formula; case; theory; remark; result
bare α-Al2O3(0001); Cl atom (bonded to Sn, and to Al of the surface) of intact adsorbed SnCl4, coverage 0.73 per nm²; r²SCAN ΔSCF on r²SCAN+rVV10 geometries; "not checked against measurements; partly dissociated, with a bond stretched by over 18%; at best metastable, as a reacted form is lower"; "Cl 2p3/2 core-level shift (CLS) from the line of Cl bound to Sn in gas-phase SnCl4 -1.99 eV; initial-state contribution to the Cl 2p3/2 core-level shift relative to Cl bonded to Sn in gas-phase SnCl4 -1.00 eV; final-state contribution to the Cl 2p3/2 core-level shift relative to Cl bonded to Sn in gas-phase SnCl4 -0.99 eV"
hydroxylated monoclinic HfO2(001), with 7.6 bridging OH per nm²; "Cl atom (bonded to Hf of the surface; accepting an H bond from O) of reacted AlCl3 (split into AlCl2 (on Hf and O) and Cl (on Hf)), coverage 0.95 per nm²"; PBEsol ΔSCF on r²SCAN+rVV10 geometries; "not checked against measurements; other products may be lower"; Cl 2p3/2 core-level shift (CLS) from the line of Cl bound to Al in gas-phase AlCl3 -3.71 eV